{"compound": "Ca2Pt2Cd", "space_group": "Immm, No. 71", "method": "HSE", "remark": "not checked against measurements", "ballistic-limit conductance per cross-sectional area, current crossing the (001) plane [×10¹⁵ S/m²]": 0.376, "ballistic-limit conductance per cross-sectional area, current crossing the (100) plane [×10¹⁵ S/m²]": 0.571, "ballistic-limit conductance per cross-sectional area, current crossing the (010) plane [×10¹⁵ S/m²]": 0.523, "ballistic-limit conductance per cross-sectional area, current crossing the (110) plane [×10¹⁵ S/m²]": 0.569, "ballistic-limit conductance per cross-sectional area, current crossing the (101) plane [×10¹⁵ S/m²]": 0.569, "ballistic-limit conductance per cross-sectional area, current crossing the (011) plane [×10¹⁵ S/m²]": 0.494}
{"compound": "Nb5B6", "space_group": "Cmmm, No. 65", "system": "with the a axis shorter than b", "method": "LAK", "remark": "not checked against measurements", "ballistic-limit conductance per cross-sectional area, current crossing the (111) plane [×10¹⁵ S/m²]": 0.584, "orientation-averaged ballistic conductance per unit area [×10¹⁵ S/m²]": 0.594}